an N dangling bond (backed by two Si) near the interface of Si3N4 on the polar faces of Al0.25Ga0.75N, 2.7 Å into the amorphous Si3N4 from interface 1, the metal face, (0001), of Al0.25Ga0.75N against Si3N4, total charge +1, reaction: among the atoms of N-H + H on an anion, a step that breaks Al-H, N-H and N-H and forms H-H and N-H
functional: HISS
remark: one path at one site in one model; not checked against measurements
initial-state energy relative to an isolated neutral dangling bond, gas-phase H<sub>2</sub> and a hole at the valence-band maximum of Al<sub>0.25</sub>Ga<sub>0.75</sub>N: -4.80 eV
product-state energy referenced to the neutral dangling bond alone, gaseous H<sub>2</sub> and a hole at the valence band edge of Al<sub>0.25</sub>Ga<sub>0.75</sub>N: -4.71 eV